Compound; Symmetry; Case; Method; net spin moment [μB/atom]
Rb2MnCu2Te4; -; (110) thin film, thickness ≈ 8 Å, indices referred to the ordered cell, Se substituted for the outermost Te; SOGGA; 0.33
(100)-oriented Fe3PtNi2 surface; Pmma; film thickness 5.5 Å; DFT-r2SCAN; 1.86